First-principles data

triclinic V5O9 [P1, triclinic] | HSE06 | calculated band gap 1.38 eV; vs observed: V5O9 (P-1): band gap = 0.2 eV
cubic LaPtCu4 [F-43m, cubic] | r2SCAN | calculated band gap 0.00 eV
monoclinic Li3Mg2NpS6 [C2/m, monoclinic] | HSE06 | calculated band gap 1.96 eV
Hf4TiN5 [I4/m] | HSE06 | calculated band gap 0.00 eV
tetragonal FrAuCl3 [I4/mmm, tetragonal] | HSE06 | calculated band gap 1.10 eV
triclinic Cu2MnPaO6 [P1, triclinic] | HSE06 | calculated band gap 2.96 eV
CuRu2O6 [C2] | r²SCAN+U | calculated band gap 0.00 eV
orthorhombic FeRuIr4 [Cmc2_1, orthorhombic] | r2SCAN | calculated band gap 0.00 eV
rhombohedral Fr4CaMg3F12 [R-3m, rhombohedral] | HSE06 | calculated band gap 8.43 eV
tetragonal Sc2AuAlC [P4/mmm, tetragonal] | r2SCAN | calculated band gap 0.00 eV
monoclinic C10H21Br2N3 [P2_1, monoclinic] | r²SCAN+rVV10 | calculated band gap 4.29 eV
trigonal NbW2 [P-3m1, trigonal] | r2SCAN | calculated band gap 0.00 eV
Ca5Mn4O9 [Cm] | HSE06 | calculated band gap 3.88 eV
rhombohedral Li3BiS3 [R-3, rhombohedral] | HSE06 | calculated band gap 3.16 eV
Li2MgIrO4 [P2/m] | r2SCAN | calculated band gap 0.00 eV
Na4Ag2SbP [Amm2] | HSE06 | calculated band gap 1.15 eV